At the DD-PBE0 on HSE06 geometries level, O on N's site next to interstitial F in wurtzite GaN [P63mc] (charge +1, spin 1/2, about C1 symmetry, nucleus: Ga with 4 N at 1.89 to 1.95 Å, 1.89 Å from the atom with the most spin) (remark: this charge is never the stable one) shows a quadrupole coupling eQVzz/h of ⁶⁹Ga of 16.9 MHz and a net spin on the atom (in its Voronoi cell) of -0.003 electrons.
At the PBEsol on HSE06 geometries level, substitutional N on the O site (N_O) in beta-Ga2O3 [C2/m] (charge +2, spin 1/2, on the O site with 3 Ga at a mean 1.91 Å, about C1 symmetry, nucleus: Ga with 5 O at 1.92 to 2.09 Å and 1 N at 2.10 Å, 2.1 Å from the atom with the most spin) shows a quadrupole coupling eQVzz/h of ⁶⁹Ga of -6.64 MHz and a net spin on the atom (in its Voronoi cell) of 0.001 electrons.
At the PBEsol on HSE06 geometries level, Li on Zn's site next to N on O's site in InGaZnO4 [P2/m] (Ga and Zn ordered in rows, charge +1, spin 1/2, on the O site with 2 Ga and 2 Zn at a mean 2.03 Å, about C1 symmetry, nucleus: Ga with 4 O at 1.87 to 2.06 Å and 1 N at 2.10 Å, 2.1 Å from the atom with the most spin) (remark: this charge is never the stable one) shows a quadrupole coupling eQVzz/h of ⁶⁹Ga of 18.0 MHz and a net spin on the atom (in its Voronoi cell) of 0.013 electrons.